Crystal & Space group & Case & Theory & Remark & Result \\
\hline
CdCu$_2$SiSe$_4$ & Pmn2$_1$ & Dy substitutional on Cd & HSE06 & further charges may be stable; 4f levels left out & charge-state transition level (+1/0) referenced to the VBM 1.55 eV; charge-state transition level (+1/0) under the CBM 0.02 eV \\
TiHTeI & R3m & - & r²SCAN+rVV10 & - & exfoliation energy 21.6 meV/Å^2; layer exfoliation energy (ΔE$_{exf}$) 61 meV per atom; vacuum level difference between the two sides of the monolayer 0.98 eV; monolayer thickness t (top to bottom atomic plane) 3.84 angstrom \\
HoPO$_4$ (holmium phosphate) & I4$_1$/amd & (110) slab, terminated by 2 O over HoP, from the bulk band edges & r2SCAN & 4f levels left out & valence band maximum below the vacuum level 8.2 eV \\
CrBaF$_6$ & C2/m & neutral Ba monovacancy, Ba-rich conditions & r²SCAN+U & - & total magnetic moment change ΔM -2 μ_B \\
CoSb$_2$O$_6$ (cobalt antimonate) & P4$_2$/mnm & (001) slab, terminated by half a layer of CoO$_2$ over SbO$_2$ & r²SCAN+U & - & outward displacement of the outermost Co atoms relative to the slab centre 0.06 angstrom; outward displacement of the outermost O atoms relative to the slab centre 0.10 angstrom \\
AgTaO$_3$ (silver tantalate) & R-3c & Ag antisite on the Ta site, reservoirs: phases into which the host would decompose & r²SCAN with HSE06 band edges & further charges may be stable & formation energy with the Fermi level at midgap 1.58 eV \\
Zn$_3$TeS$_2$ & Cc & N substitutional on Te, Δμ at the growth limit of lowest defect ΔH$_f$ & r²SCAN with HSE06 band edges & - & defect formation energy at the valence band maximum (q = 0) 2.90 eV; defect formation energy at the valence band maximum (q = -1) 2.98 eV \\
CoFe$_7$ & Im-3m & neutral Co monovacancy, Co-rich conditions & r2SCAN & - & formation enthalpy 2.8 eV \\
β-silicon nitride & - & Cd substitutional on Si & r²SCAN with HSE06 band edges & further charges may be stable & no-phonon line energy for electron trapping by the defect in charge state -1 4.10 eV; lattice relaxation energy for electron capture by the -1 charge state 0.76 eV; ⟨ħω⟩ (e⁻ capture, initial q = -1) 93 meV; Huang–Rhys factor (lower bound) for electron capture in the -1 charge state 8.1; classical ΔE$_b$ for nonradiative electron capture at charge -1 3.71 eV; emission maximum assuming radiative electron capture by a center of charge -1 3.35 eV \\
BaMo$_2$O$_{16}$P$_4$(001) slab & P2$_1$/c & terminated by O (out of MoO$_2$) over half a layer of O, half a layer of O$_2$P$_2$, half a layer of O, MoO (out of MoO$_2$) and OP & r²SCAN+U & - & γ$_{surf}$ 1.1 J/m2 \\
AuIr$_2$Mg$_8$(112) slab & C2/m & terminated by Mg over Mg$_6$Ir$_2$Au & r2SCAN & - & outward displacement of the outermost Mg atoms relative to the slab centre -0.25 angstrom \\
cubic barium stannate & - & Ba antisite on the Sn site & r²SCAN with HSE06 band edges & further charges may be stable & number of unpaired spins in charge state +2 2; number of unpaired spins in charge state 0 0.00; number of unpaired spins in charge state -1 1; number of unpaired spins in charge state -2 0.00 \\
LaB$_2$O$_4$Cl(011) slab & P-1 & terminated by O over BO, from the bulk band edges & r2SCAN & - & valence band maximum below the vacuum level 7.4 eV \\
CrCaF$_5$(11-2) slab & C2/c & terminated by F over F, F and Ca$_2$Cr$_2$F$_4$ & r²SCAN+U & - & offset of occupied surface levels above the VB edge 0.63 eV; onset of empty surface states below the bulk CB edge 0.91 eV; half the trace of the surface stress tensor (tensile positive) 0.7 N/m \\
W$_2$InCuO$_8$ & C2/c & Cu antisite on the In site & r²SCAN with HSE06 band edges & further charges may be stable & FWHM at 300 K of the luminescence from electron capture by a centre of charge -1 0.31 eV \\
SrZn2As2 & P-3m1 & Li on Zn's site, in the growth that favours it most & r²SCAN with HSE06 band edges & - & formation energy with the Fermi level at midgap -0.47 eV \\